DFT results

[r²SCAN] W4Nb3Mo (Cm): average distance from Mo to its 8 nearest neighbors = 2.773 Å, average distance from Nb to its 8 nearest neighbors = 2.784 Å